a near-interface C dangling bond with three Si neighbours in SiO2 on the polar 4H-SiC surfaces (0.8 Å into the 4H-SiC from interface 2, the C face, (000-1), of 4H-SiC against SiO2, total charge 0, reaction: C• + H2 → C-H + H) was studied in hybrid DFT (HSE06) (remark: one path at one site in one model; this method missed its lab check), where its activation barrier in the forward direction equals 0.65 eV, its energy of the transition state relative to the final state equals 0.55 eV and its energy of reaction (final minus initial state) equals 0.10 eV.

Within transition-state theory on HSE06-D3(BJ)//r2SCAN+rVV10, the reaction O-H* + Ru(EtCp)2 → O-Ru(EtCp)* + EtCpH (Ru(EtCp)2 = bis(ethylcyclopentadienyl)ruthenium) at a full inhibitor layer of tris(dimethylamino)(methyl)silane (bound by SiMe(NMe2)3 + H* → SiC5H15N2* + C2H7N; 1.4 per nm²), less one molecule per cell, on amorphous SiO2 surface bearing 4.1 OH groups per nm² (1.45 nm² cell, gas at 10 Pa) (remark: not checked against measurements; one patch of a glass that a learned potential made; the product can fall back, so it assumes a further step that takes 1 s; the slab has a lower form; with estimated vibrations) is found to have a log10 of the net rate per site in s⁻¹ at 150 °C, for this reaction in the absence of competing ones of -14.0, a log10 of the net rate per site in s⁻¹ at 250 °C, for this reaction in the absence of competing ones of -13.6 and a log10 of the net rate per site in s⁻¹ at 350 °C, for this reaction in the absence of competing ones of -12.0.

Within DFT (r2SCAN), the complex formed by a missing oxygen atom and a hydrogen interstitial (V(O)–H(i)) in sinoite (Si2N2O) (charge -1, C1 symmetry, local vibrational mode: the 2nd highest of 2, in a phonon gap) (remark: its lab check passed, but had no case like this) is found to have a ¹⁴N → ¹⁵N isotope shift of the harmonic frequency for substitution at a nearby N atom of -8.9 cm^-1.

Within LAK on r2SCAN geometries, an In atom (bonded to 6 O at 2.16 to 2.25 Å) in amorphous In-Ga-Zn-O (In:Ga:Zn = 4:2:3) (defect-free, quenched sample 6) (remark: such values missed their lab check, which had only other elements; a learned potential made the glass) is found to have a ¹¹⁵In NQCC (C_Q) of -140 MHz.

Within DD-PBE0, substitutional N on the O site in amorphous In-Zn-O (In:Zn = 5:1) (remark: a learned potential made the glass; not checked against measurements, and a related check on crystals missed) is found to have a standard deviation over sites of the Fermi level at which charge states +1 and -1 have equal formation energy of 0.30 eV and a site-to-site spread (1σ) in the (+1/-1) defect level position above E_v of 0.37 eV.

Sn:ZrO2 in the antipolar Pbca phase, 6.25 cation% Sn (stress-free, one quasi-random Zr30Sn2O64 cell) was studied in DFT (r2SCAN) (remark: not checked against measurements), where its total energy difference with respect to the polar Pca2_1 polymorph equals -7.5 meV per formula unit.

The reaction O(surface) + Cl2(g) → 2 Cl(surface) + 1/2 O2(g) on Cl-substituted rutile SnO2(110) (initially bare, 2.3 O/nm² replaced, 2 Cl per O) (1.29 nm² cell) was studied in HSE06//r2SCAN+rVV10 (remark: not checked against measurements; sensitive to the slab's thickness), where its mean ΔE_rxn from zero up to this coverage equals -1.30 eV.

Within r2SCAN+rVV10, Ti5 cluster on Ir(111) (unreacted with the surface) (remark: this method missed its lab check) is found to have an energy of the heaped or upright form less the flat-lying form of 2.56 eV.